Crystal & Symmetry & Case & Method & Remark & Isotropic ¹³⁹La hyperfine coupling a [MHz] & Axial ¹³⁹La hyperfine coupling b (A∥ = a + 2b) [MHz] \\
\hline
hexagonal La2O3 & P-3m1 & vacancy–Hf complex (V(O)–Hf(La)), charge -2, spin 3/2, on the O site with 4 La at a mean 2.39 Å, about C3v symmetry, nucleus: La with 7 O at 2.36 to 2.80 Å, 3.69 Å from the atom with the most spin & r2SCAN on HSE06 geometries & hardly checked against measurements for such a metal; the ground state is unsure; the orbital term is left out, and may be large; the isotropic part lacks core polarization & 58.9 & 6.48 \\